At the PBEsol level, indium vanadate-III (-0.75% equibiaxial strain in (100)) shows an energy difference ΔE with respect to the unstrained lattice of 0.533 meV/atom and a mean biaxial stress (tension positive) of -0.842 GPa.
At the PET-OMAD-S (machine-learned potential) level, hexagonal YHf<sub>2</sub>B<sub>6</sub> in P6/mmm shows a second-order elastic constant C<sub>44</sub> of 197.0 GPa, a ν<sub>H</sub> of 0.145, a polycrystalline longitudinal sound velocity of 7.142 km/s, a transverse sound velocity v<sub>t</sub> of the polycrystalline aggregate of 4.602 km/s and a Debye temperature derived from elastic moduli of 689.8 K.
At the WC level, trigonal CsNaPH in P3m1 shows a lowest Γ-point phonon frequency excluding acoustic modes (imaginary reported as negative) of 85.42 cm⁻¹.
At the PBEsol level, MgGa2GeN4 in I-4 (remark: doubtful) shows a direction-averaged hole mass m<sub>h</sub> (harmonic mean) of 0.486 mₑ.